{"formula": "PbGe3Te4", "sg": "Pm", "xc": "evGW0@r2SCAN", "remark": "doubtful: the cells may differ in a second way, such as a distortion that only some of them made, so their differences needn't come from the stated change", "calculated minimum direct band gap [eV]": 0.953, "median optical excitation energy [eV]": 2.330}